Computed values

r²SCAN gives europium hexaboride (EuB6) [Pm-3m, #221] a shear modulus of 116.2 GPa and a Young's modulus of 280 GPa.
r²SCAN gives zirconium silicon selenide (ZrSiSe) [P4/nmm, #129] a shear modulus of 59 GPa and a Young's modulus of 143 GPa.
r²SCAN+rVV10 gives PtSbI [P42/mmc, #131] a shear modulus of 18 GPa and a Young's modulus of 47 GPa.
GGA-PBE gives Ce2CoIn8 [P4/mmm, #123] a shear modulus of 37.3 GPa and a Young's modulus of 93 GPa.
r²SCAN predicts that lithium tetrathioantimonate (Li3SbS4) [Pmn21, #31] has a shear modulus of 13.8 GPa and a Young's modulus of 36 GPa.
r²SCAN gives ZrCoAl5 [P4/mmm, #123] a shear modulus of 87 GPa and a Young's modulus of 211 GPa.
r²SCAN+rVV10 gives Na2AgBi [Cmme] a shear modulus of 12 GPa and a Young's modulus of 32 GPa.
r²SCAN+rVV10 gives Hg2SnSe4 [Pc, #7] a shear modulus of 15 GPa and a Young's modulus of 39.1 GPa.
r²SCAN gives TiMo2Sn [P42/mmc, #131] a shear modulus of 87 GPa and a Young's modulus of 226 GPa.
r²SCAN predicts that Na2PtHgBi2 [I-42d, #122] has a shear modulus of 16 GPa and a Young's modulus of 43 GPa.
r²SCAN+rVV10 predicts that In2TeS [R3m] has a shear modulus of 13 GPa and a Young's modulus of 33 GPa.
GGA-PBE gives TbPd3In2 [P-3m1, #164] a shear modulus of 27.3 GPa and a Young's modulus of 75 GPa.
r²SCAN+rVV10 predicts that dimercury oxide (Hg2O) [P-1, #2] has a shear modulus of 9.7 GPa and a Young's modulus of 27.3 GPa.
r²SCAN gives Ce2Rh6B [Fm-3m, #225] (no spin) a shear modulus of 60 GPa and a Young's modulus of 162 GPa.
r²SCAN predicts that Pt5InSi [P4/mmm, #123] has a shear modulus of 75 GPa and a Young's modulus of 202 GPa.
GGA-PBE predicts that HfCO4 [I41/amd] has a shear modulus of 111.3 GPa and a Young's modulus of 283 GPa.
r²SCAN+rVV10 gives LiEuAs [P-6m2] a shear modulus of 37.9 GPa and a Young's modulus of 89 GPa.
r²SCAN predicts that lithium perchlorate (LiClO4) [F-43m, #216] has a shear modulus of 5 GPa and a Young's modulus of 13 GPa.
r²SCAN gives Ti3Ni3BP2 [P-62m, #189] a shear modulus of 119 GPa and a Young's modulus of 300 GPa.
r²SCAN+rVV10 gives BaH3BO4 [P63, #173] a shear modulus of 22 GPa and a Young's modulus of 59 GPa.
r²SCAN+rVV10 gives CsMgPdF5 [Cmcm, #63] a shear modulus of 39 GPa and a Young's modulus of 100 GPa.
r²SCAN+rVV10 gives Cs2NiAs2 [Cmcm, #63] a shear modulus of 11 GPa and a Young's modulus of 30 GPa.
r²SCAN+rVV10 gives ThGeF8 [P21/m, #11] a shear modulus of 26 GPa and a Young's modulus of 67 GPa.
r²SCAN gives NaBrF4 [I4/mcm] a shear modulus of 17.1 GPa and a Young's modulus of 44 GPa.
r²SCAN gives Sc3In3TeO12 [R3, #146] a shear modulus of 75 GPa and a Young's modulus of 197 GPa.
r²SCAN gives Ta3Re3BeSi2 [P-62m] a shear modulus of 163.2 GPa and a Young's modulus of 409 GPa.
r²SCAN predicts that Hf3Ta2N3 [I4/mmm] has a shear modulus of 145.2 GPa and a Young's modulus of 365 GPa.
r²SCAN predicts that LuAgSb2 [P4/nmm] has a shear modulus of 30 GPa and a Young's modulus of 78 GPa.
r²SCAN gives ordered Mg0.8Zn0.2O [I4/m, #87] (no spin) a shear modulus of 120 GPa and a Young's modulus of 293 GPa.
GGA-PBE gives DyMg7 [Fm-3m, #225] (no spin) a shear modulus of 12 GPa and a Young's modulus of 33 GPa.
r²SCAN gives Fe2NiSi6 [Cmmm, #65] a shear modulus of 114 GPa and a Young's modulus of 279 GPa.
GGA-PBE predicts that TiNb3WC5 [R3m, #160] has a shear modulus of 201 GPa and a Young's modulus of 493 GPa.